Computed values

Task: estimate the PBE0-D3(BJ)//ωB97X-D3(BJ) result for the reactant complex of the gas-phase reaction Hf(CH3O)(MeCp)2(CH3) + SiH3NHSiH3 → Hf(N(SiH3)2)(MeCp)2(CH3) + CH3OH (singlet; second reactant: a molecular model of an imide bridge; surface modeled: silicon nitride) (remark: not checked against measurements).
Answer: ΔH(298 K) relative to separated reactants -33.0 kJ mol⁻¹

Q: What does PBE0-D3(BJ)//ωB97X-D3(BJ) give for the reactant complex of the gas-phase ligand exchange Cu(iPr-amd) + Al(CH3)2Cl → CuCl + Al(iPr-amd)(CH3)2 (singlet; iPr-amd: N,N'-diisopropylacetamidinate) (remark: not checked against measurements)?
A: The ΔH(298 K) relative to separated reactants is -240.6 kJ mol⁻¹.

Q: What does PW6B95-D3(BJ)//ωB97X-D3(BJ) give for an intermediate of the gas-phase protolysis Si(CH3)3(N(CH3)2) + HI → SiI(CH3)3 + HN(CH3)2 (singlet state, with the old Si-N and the new H-N as its only reacting bonds) (remark: not checked against measurements)?
A: The ΔH(298 K) relative to separated reactants is -65.4 kJ mol⁻¹.

Q: What does PBE0-D3(BJ)//ωB97X-D3(BJ) give for the reactant complex (RC) for the abstraction Al(C₂H₅)₃(g) + OH(g) → Al(C₂H₄)(C₂H₅)₂(g) + H₂O(g) (spin multiplicity 2) (remark: not checked against measurements)?
A: The ΔH(298 K) relative to separated reactants is -256.7 kJ mol⁻¹.